DFT results

CHGNet 0.3.0 (machine-learned potential) gives the L12 TiRh<sub>3</sub>(111) surface (film thickness 11.0 Å) a surface formation energy of 1.33 J/m².